GeH4 adsorbed on amorphous SiO₂ with 4.1 OH per 100 Å² of surface (in-plane cell area 1.45 nm², pressure of the gas 10 Pa) was studied in transition-state theory on r2SCAN+rVV10 (remark: not checked against measurements; one patch of a glass that a learned potential made; the reference surface relaxed to a lower form; the slab has a lower form), where its log10 of the equilibrium fractional coverage by the intact molecule, ignoring reactions (250 °C) equals -7.8.
Within transition-state theory on r2SCAN+rVV10, RuO4 adsorbed on a full inhibitor layer of pivalic acid (bound by tBuCOOH + NH2* → C5H9O2* + NH3; 3.4 per nm²) on amorphous Si₃N₄, surface groups: 4.3 NH₂/nm² + 4.3 NH/nm² (in-plane cell area 1.16 nm², pressure of the gas 10 Pa) (remark: not checked against measurements; its electronic state is in doubt; one patch of a glass that a learned potential made; the slab has a lower form; with estimated vibrations) is found to have a log10 of the equilibrium fractional coverage by the intact molecule, ignoring reactions (250 °C) of -8.9.
Within transition-state theory on rev-vdW-DF2//r2SCAN+rVV10, HfCl4 adsorbed on bare Ru(10-10) (0.92 nm² cell, gas at 10 Pa) (remark: this method missed its lab check on desorption; its electronic state is in doubt; r2SCAN+rVV10's magnetism here may be an artefact) is found to have a log10 of the equilibrium fractional coverage by the intact molecule, ignoring reactions (250 °C) of 0.0.
SiH2I2 adsorbed on a full inhibitor layer of (dimethylamino)trimethylsilane (bound by SiMe3(NMe2) → SiC5H14N* + ½ H2; 2.0 per nm²), less one molecule per cell, on clean W(110) surface (in-plane cell area 1.48 nm², pressure of the gas 10 Pa) was studied in transition-state theory on r2SCAN+rVV10 (remark: not checked against measurements; with estimated vibrations), where its log10 of the equilibrium fractional coverage by the intact molecule, ignoring reactions (400 °C) equals 0.0.
MoO2Cl2 adsorbed on a full inhibitor layer of 1,2,4-triazole (bound by triazole + OH* → C2H2N3* + H2O; 2.7 per nm²) on amorphous Al₂O₃ with 7.2 OH per 100 Å² of surface (in-plane cell area 1.11 nm², pressure of the gas 10 Pa) was studied in transition-state theory on HSE06-D3(BJ)//r2SCAN+rVV10 (remark: not checked against measurements; one patch of a glass that a learned potential made; the slab has a lower form; with estimated vibrations), where its log10 of the equilibrium fractional coverage by the intact molecule, ignoring reactions (400 °C) equals -3.8.
Within transition-state theory on r2SCAN+rVV10, butylsilane adsorbed on clean Cu(111) surface (in-plane cell area 0.88 nm², pressure of the gas 10 Pa) is found to have a log10 of the equilibrium fractional coverage by the intact molecule, ignoring reactions (250 °C) of -4.1.
Bis(ethylcyclopentadienyl)ruthenium adsorbed on surface-chlorinated (1̄11)-oriented monoclinic HfO₂ carrying 2.3 terminally bound and 6.9 bridge-bonded Cl per nm² (in-plane cell area 1.31 nm², pressure of the gas 10 Pa) was studied in transition-state theory on rev-vdW-DF2//r2SCAN+rVV10 (remark: not checked against measurements; includes the strain of a crowded layer), where its log10 of the equilibrium fractional coverage by the intact molecule, ignoring reactions (250 °C) equals -8.3.
Within transition-state theory on r2SCAN+rVV10, MoCl5 adsorbed on a full inhibitor layer of ethanol (bound by EtOH → C2H5O* + ½ H2; 5.9 per nm²) on clean Mo(110) surface (in-plane cell area 1.54 nm², pressure of the gas 10 Pa) (remark: not checked against measurements; the adsorbed precursor is ionized, so this holds only at about one per cell; with estimated vibrations) is found to have a log10 of the equilibrium fractional coverage by the intact molecule, ignoring reactions (400 °C) of 0.0.
Butylamine adsorbed on bare TiN(100) (1.16 nm² cell, gas at 10 Pa) was studied in transition-state theory on rev-vdW-DF2//r2SCAN+rVV10 (remark: not checked against measurements), where its log10 of the equilibrium fractional coverage by the intact molecule, ignoring reactions (250 °C) equals -3.1.
Tetrakis(dimethylamido)hafnium adsorbed on a full inhibitor layer of (dimethylamino)trimethylsilane (bound by SiMe3(NMe2) → SiC5H14N* + ½ H2; 1.8 per nm²), less one molecule per cell, on bare Pt(111) (1.67 nm² cell, gas at 10 Pa) was studied in transition-state theory on r2SCAN+rVV10 (remark: not checked against measurements; with estimated vibrations), where its log10 of the equilibrium fractional coverage by the intact molecule, ignoring reactions (250 °C) equals 0.0.
Bis(ethylcyclopentadienyl)ruthenium adsorbed on a full inhibitor layer of (dimethylamino)trimethylsilane (bound by SiMe3(NMe2) + H* → SiC3H9* + C2H7N; 3.0 per nm²) on hydroxylated m-ZrO₂(1̄11) with 4.5 bridging OH/nm² (in-plane cell area 1.33 nm², pressure of the gas 10 Pa) was studied in transition-state theory on optB88-vdW//r2SCAN+rVV10 (remark: not checked against measurements; with estimated vibrations), where its log10 of the equilibrium fractional coverage by the intact molecule, ignoring reactions (250 °C) equals -7.9.